First-principles data

At the DFT-r2SCAN level, an ordered alloy with S on 1 of 8 As sites in gallium arsenide [F-43m, #216] (neutral Ga<sub>8</sub>As<sub>7</sub>S supercell, space group F-43m) shows an average lattice constant a (per host unit cell) of 5.682 Å and a volume change per S atom relative to the pure host of 2.3 Å³.
At the DFT-PBEsol level, an ordered alloy with Sn on 1 of 8 Ge sites in Ge [Fd-3m] (neutral Ge7Sn cell of symmetry P-43m) shows an average lattice constant a (per host unit cell) of 5.790 Å.
At the DFT-r2SCAN level, an ordered alloy with C on 1 of 8 Al sites in aluminum nitride [P6<sub>3</sub>mc, #186] (hexagonal wurtzite, P3m1-symmetric Al<sub>7</sub>CN<sub>8</sub> simulation cell with no net charge) shows an average lattice constant a (per host unit cell) of 3.063 Å, a mean cell parameter c, normalised to the host cell of 4.764 Å and a volume change per C atom relative to the pure host of -11.3 Å³.
At the DFT-PBEsol level, an ordered alloy with As on 1 of 16 Si sites in silicon [Fd-3m, #227] (neutral Si<sub>15</sub>As supercell, space group F-43m) shows an average lattice constant a (per host unit cell) of 5.439 Å.
According to DFT-PBEsol, an ordered alloy with Ga on 1 of 4 In sites in indium phosphide [F-43m, #216] (neutral In<sub>3</sub>GaP<sub>4</sub> supercell, space group P-43m) has an average lattice constant a (per host unit cell) of 5.768 Å.